First-principles data

We ran DFT-r2SCAN on vanadium at an interstitial site in zinc-blende SiGe in F-43m, no. 216 (ordered alloy, total magnetic moment 3 μB for q = +2 and 4 μB for q = +1) (remark: such values missed their lab check) and found that its E_rel (q = +2, from the q = +1 geometry) is 0.01 eV, its S (q = +2, from the q = +1 geometry) is 0.56, its effective phonon energy at charge +2, +2/+1 configuration coordinate is 24 meV, its E_rel (q = +1, from the q = +2 geometry) is 0.01 eV, its S (q = +1, from the q = +2 geometry) is 0.56 and its effective phonon energy at charge +1, +2/+1 configuration coordinate is 24 meV.

We ran PBEsol on HSE06 geometries on a B self-interstitial in cubic boron nitride (charge 0, spin 1/2, about C2v symmetry, nucleus: B with 4 N at 1.52 to 1.57 Å, 4.51 Å from the atom with the most spin, mean of 4 alike) and found that its isotropic ¹¹B hyperfine coupling constant is 5.95 MHz, its axial part b of the boron-11 hyperfine tensor (where A∥ = a + 2b) is 0.76 MHz, its CQ(¹¹B) is 0.21 MHz and its ∫(ρ↑ − ρ↓) dV over the atom's Voronoi cell is 0.006 electrons.